DFT results

At the r2SCAN+rVV10 level, C18H20MnN4O6S2 (space group P-1) shows a S quadrupolar coupling constant C_Q (absolute value) of 33.9 MHz and a highest S NQR frequency of 16.9 MHz.
According to r2SCAN, SrCaMgAg (space group F-43m) has an imaginary part of the interband dielectric function at 3 eV of 5.1 and an imaginary part of the interband dielectric function at 5 eV of 2.1.
At the r2SCAN level, tetragonal YZn₁₁ intermetallic (space group I4₁/amd) shows a lightness (L*) of 86, a redness (a*) of -2, a CIELAB b* (+ yellow, − blue) of -2 and a C*_ab of 3.
At the r2SCAN+rVV10 level, C17H12BrF5N2 (space group P1) shows a C–H nearest-neighbor distance of 1.07 Å, a C–F nearest-neighbor distance of 1.33 Å, a C–N nearest-neighbor distance of 1.33 Å, a nearest-neighbour C–C distance of 1.36 Å and a H–Br nearest-neighbor distance of 2.57 Å.
According to r2SCAN, Ni5B16 (space group Pmma) has a plasma frequency ω_p of 2.82 eV, a √⟨v_F²⟩ of 3.08 ×10⁵ m/s, a ρ_0λ product of 20.2 ×10⁻¹⁶ Ω m², a smallest principal plasma frequency of 1.99 eV, a maximum plasma energy ħω_p of 3.61 eV and a figure of merit ρλ along the optimal transport axis of 12.3 ×10⁻¹⁶ Ω m².
According to r2SCAN+U, rhombohedral nickel gold fluoride (NiAuF₆) (space group R-3) has an on-site magnetic moment m_Ni of 1.66 Bohr magnetons and an on-site magnetic moment m_Au of -0.37 Bohr magnetons.
At the r2SCAN level, tetragonal La₂MgAu₄Ga₃ intermetallic (space group P-4m2) shows a reflectance at 450 nm of 41 %, a reflectance at 550 nm of 59 %, a reflectance at 633 nm of 57 % and a reflectance at 650 nm of 57 %.
According to r2SCAN, Y2Pt4CuAs3 (space group P-4m2) has an As 4s orbital occupancy per atom of 1.6, a DOS-weighted average of E − E_F over occupied As 4s states of -12.46 eV, an As 4p orbital occupancy per atom of 3.6 and a DOS-weighted average of E − E_F over occupied As 4p states of -4.97 eV.